Simulation summary

| formula | symmetry | case | observed | theory | remark | result |
|---|---|---|---|---|---|---|
| Cs4RuO4 | I4/m, no. 87 | (0 0 1) surface plane, 11.8 Å thick layer | - | PET-OMat-S (machine-learned potential) | not the ground state | surface energy 0.1 J/m2 |
| CoCu2Al2 | I4/mmm | - | - | PBEsol+DMFT | - | maximum long-time d-shell magnetic moment in the paramagnetic phase 1.248 μ_B; maximum equal-time d-shell moment 1.690 μ_B; effective mass enhancement 3.646 |
| Hf3ZrC2N2 | P4mm | neutral Hf vacancy (site 3 of 3), 32-atom cell | - | LDA | - | D(E) averaged from about 0.4 eV below to about 0.4 eV above E_F 0.177 states/eV per atom |
| Ge7Si7C2 | Cm, no. 8 | - | - | r2SCAN | - | lattice constant a 24.39 Å; b-axis lattice constant 3.753 Å; c 6.449 Å |
| Y2Re3NiSi4 | P-4m2, no. 115 | - | - | vdW-DF2 | - | D(E) averaged from about 0.4 eV below to about 0.4 eV above E_F 0.627 states/eV per atom |
| Ti3TaNb | C2/m, no. 12 | - | - | optB88-vdW | - | theoretical bandgap energy 0.0 eV |
| Nb8Ni | I4/mmm, no. 139 | (1 1 0) surface plane, 13.5 Å thick layer | - | PBEsol | - | D(E) averaged from about 0.2 eV below to about 0.2 eV above E_F 1.132 states/eV per atom |
| LaY5Sb6 | C2/m | (010) surface, 19.6 Å film | - | HSE06 | doubtful: it includes the strain energy of another functional's geometry | surface energy 1.2 J/m2 |
| Pt2AuAg3 | P-3m1, no. 164 | (0001) surface plane, 7.1 Å thick layer | - | HSE06 | doubtful | E_vac − E_F 4.8 eV |
| hexagonal WO3 | P63/mcm, no. 193 | P replacing O (P_O) (next to 1 W), 1 out of 18 | - | r2SCAN | - | lattice constant a 7.610 Å; c 7.459 Å; mean distance between the dopant and the closest atom 2.471 Å; ΔV_atom/V_atom 5.347 % |
| Pb3CdSSe3 | Imm2, no. 44 | free-standing 2D crystal, layer number N = 1 | - | optB88-vdW | - | theoretical minimum direct energy gap 1.442 eV |
| HfTiTaPd | P4mm, no. 99 | (1 1 0) surface plane, 11.4 Å thick layer | - | LDA | - | E_vac − E_F 3.9 eV |
| Zr2Si | P-62m | (10-10) surface, 6.3 Å film | bulk Zr2Si (tetragonal, I4/mcm): band gap 0 eV (metallic, no gap) | PBEsol | - | theoretical bandgap energy 0.0 eV |
| MgBe2Zn2S5 | R3m | (11-20) surface, 7.3 Å film | - | N12-SX | - | theoretical minimum direct energy gap 4.288 eV |
| Al2In2PAsSb2 | Amm2, no. 38 | - | - | HSE06 | - | conduction-band effective mass 0.12 m0 |
| TiNb2C2 | C2/c, no. 15 | (1 1 0) surface plane, 17.8 Å thick layer | - | r2SCAN | - | surface energy 3.2 J/m2 |
| Mg2Zn2Se3Te | Cm, no. 8 | (0 1 0) surface plane, 6.3 Å thick layer | - | HISS | - | theoretical bandgap energy 3.5 eV |
| SnGe4STe2Se2 | Pm | - | - | PET-OMat-S (machine-learned potential) | - | bulk modulus K 16 GPa |
| Y3ScO | R-3m, no. 166 | C replacing O (C_O), 1 out of 7 | - | r2SCAN+rVV10 | - | D(E) averaged from about 0.4 eV below to about 0.4 eV above E_F 1.199 states/eV per atom |
| Zr4FeCu3 | P4/mmm, no. 123 | neutral Fe vacancy defect (v_Fe), 32-atom supercell, referenced to the pure elements | - | r2SCAN | - | formation enthalpy 1.0 eV |
| TaAg2 | P6/mmm | - | - | SOGGA | - | V/N 16 Å³/atom |
| InGa2AlO6 | C2/c | (110) surface, 13.0 Å film | - | PBEsol | - | CBM depth below vacuum 4.8 eV |
| Ni7LiCu4 | Pmm2 | - | - | PBEsol | - | V/N 11 Å³/atom |
| WSeTe | Pmmn | neutral Se-on-Te antisite, 24-atom cell, from the pure elements | - | LDA | - | formation enthalpy -0.7 eV |